First-principles data

Q: What does MACE-MPA-0 (machine-learned potential) give for a (100) slab of NiCu₄ (space group C2/m) (slab thickness = 10.7 Å)?
A: The surface energy γ is 1.6 J m⁻².

Task: estimate the PBE+D2 result for fluorine-site oxygen in InHF₂ (space group P4/mmm) (25% O doping).
Answer: computed maximum gap around the Fermi energy 0.644 eV and computed energy gap between occupied and unoccupied states 0.000 eV

Task: estimate the DFT (r2SCAN) result for a neutral silicon-site vacancy (site 2 of 3) in ZrTi₃Si₃Ge (space group Pm) (supercell size: 32 atoms).
Answer: density of electronic states g(E) within roughly 0.4 eV on either side of the Fermi level 0.489 states/eV per atom

Task: estimate the DFT (LDA) result for the neutral oxygen interstitial in δ3-MoN (supercell size: 32 atoms).
Answer: max. displacement of host atoms 0.422 Å

Task: estimate the DFT (PBEsol) result for the (100) surface of MnFeNi2 (space group I-4m2) (3.5 Å film) (remark: not the ground state).
Answer: net spin moment 2.1 μB per atom

Q: What does PBE0 give for a (010) slab of TiGeO₄ (space group Cmmm) (slab thickness = 9.6 Å)?
A: The computed lowest direct bandgap is 3.105 eV.

Q: What does DFT (r2SCAN) give for a (11-20) slab of BaSi₂ (space group P6/mmm) (slab thickness = 12.3 Å)?
A: The vacuum work function is 3.0 eV.

Q: What does DFT (LDA) give for a sheet of GeSn₂S₃Se₃ (space group Cm) (2L) (remark: doubtful)?
A: The E_vac − E_CBM is 5.6 eV.

Q: What does DFT (PBEsol) give for the (010) surface of Ta2CSe (space group Imm2) (4.8 Å film)?
A: The computed energy gap is 0.0 eV.

Q: What does DFT (r2SCAN) give for a (100) slab of Nb₂W₃Mo₂ (space group C2/m) (slab thickness = 9.9 Å)?
A: The vacuum work function is 3.8 eV.

Q: What does DFT (PBE) give for S substituting for Sb (next to 1 Cd and 3 Sn) in CdSnSb2 (space group R3m) (1 in 14)?
A: The density of electronic states g(E) within roughly 0.4 eV on either side of the Fermi level is 0.324 states/eV per atom.

Q: What does SCAN give for a neutral Mg vacancy (next to 1 Se and 3 Te) in Mg3SSeTe (space group P3m1) (54-atom cell, from the pure elements) (remark: doubtful: it includes the strain energy of another functional's geometry)?
A: The defect formation enthalpy ΔHf is 3.8 eV.

Q: What does SevenNet-0 (machine-learned potential) give for a (10-10) slab of Ti₃Nb₃Bi₂ (space group R32) (slab thickness = 4.3 Å)?
A: The surface energy γ is 1.2 J m⁻².

Q: What does DFT (r2SCAN) give for a (001) slab of LiNbO₃ (space group C2/c) (slab thickness = 4.9 Å)?
A: The E_vac − E_CBM is 3.1 eV.
When LiNbO3 (R3c) is measured, the electron affinity is 1.5 eV.

Q: What does LAK give for a sheet of Ge2SSe (space group Pmc21) (3 layers) (remark: doubtful)?
A: The E_vac − E_CBM is 3.3 eV.

Task: estimate the DFT (PBEsol) result for Ni₃Ag (space group Pm-3m).
Answer: mass density 9.888 g cm⁻³, mean NN distance 2.564 Å, lattice parameter along the a axis 3.626 Å, average distance from Ni to its 12 nearest neighbors 2.564 Å and average distance from Ag to its 12 nearest neighbors 2.564 Å